Computed values

The arsenic–oxygen complex (As_Ga–O_As) in zinc-blende GaAs (F-43m) (charge 0, spin 1/2, about C3v symmetry, nucleus: As with 4 Ga at 2.45 to 2.48 Å, 8.31 Å from the atom with the most spin, mean of 6 alike) was studied in DD-PBE0 on HSE06 geometries (remark: this charge is never the stable one; the cell is far too small for this state; the isotropic part lacks core polarization), where its A_iso(⁷⁵As) equals 60.9 MHz and its ⁷⁵As dipolar hyperfine coupling A_dip (A∥ = A_iso + 2A_dip) equals 2.45 MHz.